DFT results

Nb2V2Cr6CoNi (space group P2/m) was studied in MACE-MPA-0 (machine-learned potential), where its heat of formation equals -0.03 eV atom⁻¹.
W<sub>4</sub>RuRhAl<sub>6</sub> (space group P-3m1) was studied in PET-OMat-S (machine-learned potential), where its mean atomic volume equals 14.6 Å³/atom.
HgZn<sub>3</sub>Se<sub>3</sub>Te (space group R3m) was studied in GGA-PBEsol (remark: without LO-TO splitting), where its highest phonon wavenumber at q = 0 (without LO–TO splitting) equals 231 1/cm.
Within PET-OMat-S (machine-learned potential), CaMoMnP<sub>2</sub> (space group I-4m2) is found to have a heat of formation of -0.69 eV atom⁻¹.
Sc<sub>2</sub>MoS (space group R-3m) was studied in HSE, where its mean atomic volume equals 18.7 Å³/atom.
YCr4Cu3O12 (space group Im-3) was studied in PBEsol+DMFT, where its calculated energy band gap equals 0.00 eV.
Within MVS, GdPdSn (space group P-62m) is found to have a density of states within about 0.2 eV of the Fermi energy of 0.316 states/eV per atom, a spin polarization around the Fermi energy of 4.23 % and a highest spin magnetic moment among all atomic sites of 6.845 μB.
Within DFT-LDA, intermetallic NbWMn4 (space group No. 164) (+3% biaxial strain in the (0001) plane) (remark: doubtful: the average over energy may be far from the value at the Fermi level itself, and can even change the other way) is found to have a density of states within about 0.4 eV of the Fermi energy of 1.492 states/eV per atom.
Within PET-OMat-S (machine-learned potential), CdZn<sub>4</sub>S<sub>2</sub>Se<sub>3</sub> (space group Imm2) ((100) biaxial strain, ε = -1%) is found to have a mean atomic volume of 23.1 Å³/atom.
Li<sub>2</sub>CdSiS<sub>2</sub>Se<sub>2</sub> (space group Cc) was studied in DFT-LDA, where its calculated energy band gap equals 1.76 eV.
CoAl<sub>6</sub> (space group R-3m) (non-spin-polarized) was studied in MS-PBEl (remark: doubtful: it includes the strain energy of another functional's geometry), where its energy difference ΔE relative to the calculation started from ferromagnetic (FM) order equals 56.49 meV per Co atom.
La<sub>2</sub>Pd<sub>2</sub>O<sub>7</sub> (space group Fd-3m) was studied in HSE, where its mean atomic volume equals 13.0 Å³/atom.